Computed values

According to BLYP, TiTa2NbC4 (P4/mmm) (remark: doubtful: it includes the strain energy of another functional's geometry) has a formation enthalpy of -0.77 eV/atom.

At the HSE06 level, MgAs2O6 (P-31m) (-2.4% strain along the [11-20] axis, no transverse cell relaxation) shows a lowest optical-branch frequency at the BZ center (negative for an imaginary mode) of 204.9 cm⁻¹.